Computed values

Task: estimate the r²SCAN with spin–orbit coupling result for CB electrons in TiHf2O6 (P42/mnm).
Answer: Seebeck coefficient at 300 K (doping 1e+18 per cm³) -805 μV/K, Seebeck coefficient at 300 K (doping 1e+19 per cm³) -607 μV/K, Seebeck coefficient at 300 K (doping 1e+20 per cm³) -409 μV/K and Seebeck coefficient at 300 K (doping 1e+21 per cm³) -215 μV/K

Task: estimate the r²SCAN with spin–orbit coupling result for lithium monoarsenide (P21/c) (remark: The undoped crystal's own electrons and holes change the coefficient by 10 μV/K or more up to 10¹⁹ per cm³ at 900 K, and the second set's often at heavier doping and lower temperature too. Those values hang on the gap, and on giving electrons and holes the same relaxation time. r2SCAN usually makes a gap too narrow. HSE06 gives these bands a gap of 0.98 eV).
Answer: undoped Seebeck coefficient (600 K) 98 μV/K and undoped Seebeck coefficient (900 K) 94 μV/K